Computed values

| compound | symmetry | system | method | remark | result |
|---|---|---|---|---|---|
| L10 CoPt | #123 | +2.4% uniaxial strain along [110], other dimensions held | MEAM (force field) | - | energy relative to the unstrained cell 7.465 meV/atom; uniaxial stress, positive in tension 7.218 GPa |
| Nb5TaSn2 | #115 | - | TM | doubtful: it includes the strain energy of another functional's geometry | formation energy -0.28 eV/atom |
| YPt4CuGa2 | #123 | - | MS0 | - | calculated band gap 0.00 eV |
| In5NP2As2 | R3m | -2.4% biaxial strain in the (0001) plane | r²SCAN | - | lattice constant a 4.012 Å; lattice constant c 51.30 Å; density 5.572 g/cm³; mean distance to the nearest neighbour 2.439 Å; shortest distance from As to its first shell of neighbours 2.557 Å; longest distance from As to its first shell of neighbours 2.620 Å |
| Mg3Ta2NbPt6 | #65 | - | SevenNet-l3i5 (machine-learned potential) | - | formation energy -0.74 eV/atom |
| MgSnO3 | #11 | - | BEEF-vdW | - | volume 13.7 Å³/atom |
| BaAl2PbO6 | R-3 | - | MACE-MPA-0 (machine-learned potential) | - | lowest optical phonon at the zone centre (negative if imaginary) 62.48 cm⁻¹ |
| Mg3Nb2O8 | C2/m | - | HISS | - | lowest optical phonon at the zone centre (negative if imaginary) 128.1 cm⁻¹ |